First-principles data

Crystal	Space group	Method	Result
Sc2FeC2 (scandium iron carbide)	Pnma	DFT-HSE06	calculated energy band gap 0.00 eV
Sc4Pt2CuZn	R-3m	DFT-r2SCAN	Bader volume averaged over Sc sites 10.8 Å3; Bader volume averaged over Pt sites 29.4 Å3; Bader volume averaged over Cu sites 19.4 Å3; Bader volume averaged over Zn sites 19.5 Å3
KNbSiO5	C2/c	DFT-r2SCAN	me* 1.40 m0
Tl3PaV2S6 (thallium protactinium vanadium sulfide)	C2/m	DFT-HSE06	calculated min. direct gap 1.16 eV; calculated Eg (with SOC) 1.01 eV
NbHTeS	R3m	r2SCAN+SOC	r2SCAN gap with SOC 1.19 eV
Cs2CuMnSe4	Fddd	r2SCAN+rVV10	DOS(EF) 0.076 per eV per atom
BaCaCuGa intermetallic	R3m	r2SCAN+rVV10	avg. Bader charge (Ba) 0.91 e; avg. Bader charge (Ca) 1.04 e; avg. Bader charge (Cu) -0.86 e; avg. Bader charge (Ga) -1.09 e
Ca2FeGaO5	Pnma	r2SCAN+U	bulk modulus B0 140 GPa
NaYSn2Br8 (sodium yttrium tin bromide)	P2/m	DFT-HSE06	calculated min. direct gap 3.39 eV; calculated Eg (with SOC) 3.28 eV; calculated direct band gap with SOC 3.29 eV
KSrNbSe4 (potassium strontium niobium selenide)	P21/m	r2SCAN+rVV10	volume 31.0 Å³ per atom
ZnGa2Sn2	P4/mbm	DFT-r2SCAN	L* value 94; CIELAB red-green coordinate a* 0.00; yellowness (b*) 2; chroma C* 2
Li3V2O2(PO4)2	P-1	r2SCAN+U	energy above the convex hull 24 meV per atom; volumetric mass density 3.38 g/cm^3
Sb2S	P-3m1	r2SCAN+rVV10	absorptance averaged over the solar spectrum in the opaque limit 49 %; daylight transmission at 10 nm thickness 14 %; bandwidth of hyperbolic dispersion 0.00 eV; mean imaginary dielectric constant ε₂ due to interband transitions at wavelengths of 800 to 2500 nm 17
ScHf2N3 (scandium hafnium nitride)	P-3m1	DFT-r2SCAN	DOS(EF) (with SOC) 0.25 per eV per atom; E_coh with spin-orbit coupling 7.10 eV atom⁻¹
ZnCo3F8 (zinc cobalt fluoride)	C222	r2SCAN+U	energy above the convex hull 86 meV per atom; volumetric mass density 4.16 g/cm^3
RbMgNiCl6 (rubidium magnesium nickel chloride)	C2	DFT-HSE06	size of the largest magnetic moment inside any nickel atomic sphere 1.06 μ_B